Simulation summary

crystal, system, theory, remark, "isotropic aggregate bulk modulus, (K_V + K_R)/2 [GPa]", arithmetic mean of the Voigt and Reuss shear moduli [GPa]
lutetium-doped tetragonal ZrO2 (space group P42/nmc) with Lu on 12.5% of its cation sites and compensating vacancies on 3.12% of its O sites, "relaxed lattice parameters and positions (zero stress), one Zr28Lu4O62 SQS, no configurational averaging", r²SCAN+rVV10, not checked against measurements, 191, 77
polar orthorhombic (Pca21) Hf0.5Zr0.5O2 with Ba on 6.25% of the cation sites and Ta on 12.5% of the cation sites, "relaxed lattice parameters and positions (zero stress), one Hf13Zr13Ta4Ba2O64 SQS, no configurational averaging", GGA-PBEsol, not checked against measurements, 180, 93
cobalt-doped tetragonal HfO2 (space group P42/nmc) with Co on 6.25% of its cation sites and compensating vacancies on 3.12% of its O sites, "relaxed lattice parameters and positions (zero stress), one Hf30Co2O62 SQS, no configurational averaging", r²SCAN+rVV10, "not checked against measurements; the tetragonal cell is distorted, and is tetragonal only on average", 177, 73
N-doped Pca2₁ HfO2 with N substituting on 9.38% of the anion sublattice and compensating O vacancies on 4.69% of O sites, "Hf32O55N6 supercell, zero stress", HSE06, not checked against measurements; the polar phase is strongly distorted, 218, 102
"polar orthorhombic (Pca21) ZrO2 with Ce on 6.25% of the cation sites, with the dopants filling adjacent cation planes in turn, normal to the polar phase's b axis", "stress-free, Zr30Ce2O64 cell", r²SCAN+rVV10, not checked against measurements, 208, 105
polar orthorhombic (Pca21) ZrO2 with La on 6.25% of the cation sites and Mo on 3.12% of the cation sites, "relaxed lattice parameters and positions (zero stress), one Zr29La2MoO64 SQS, no configurational averaging", r²SCAN, not checked against measurements, 169, 88
polar orthorhombic (Pca21) ZrO2 with La on 6.25% of the cation sites and W on 3.12% of the cation sites, "relaxed lattice parameters and positions (zero stress), one Zr29La2WO64 SQS, no configurational averaging", r²SCAN+rVV10, not checked against measurements, 190, 98
"polar orthorhombic (Pca21) HfO2 with Al on 12.5% of the cation sites, Si on 6.25% of the cation sites and compensating vacancies on 3.12% of the O sites", "stress-free, one quasi-random Hf26Al4Si2O62 cell", r²SCAN, "not checked against measurements; uncertain, as one strain is very soft", 178, 76
tetragonal (P42/nmc) Hf0.5Zr0.5O2 with Ce on 3.12% of the cation sites, "stress-free, one quasi-random Zr16Hf15CeO64 cell", r²SCAN+rVV10, not checked against measurements, 200, 75
polar orthorhombic (Pca21) ZrO2 with Sc on 6.25% of the cation sites and Ta on 6.25% of the cation sites, "relaxed lattice parameters and positions (zero stress), one Zr28Sc2Ta2O64 SQS, no configurational averaging", LDA, not checked against measurements, 222, 110
polar orthorhombic (Pca21) Hf0.25Zr0.75O2 with Ba on 6.25% of the cation sites and compensating vacancies on 3.12% of the O sites, "stress-free, one quasi-random Zr23Hf7Ba2O62 cell", r²SCAN+rVV10, not checked against measurements, 182, 95
polar orthorhombic (Pca21) HfO2 with Nd on 12.5% of the cation sites and compensating vacancies on 3.12% of the O sites, "relaxed lattice parameters and positions (zero stress), one Hf28Nd4O62 SQS, no configurational averaging", LDA, not checked against measurements; the polar phase is strongly distorted, 222, 96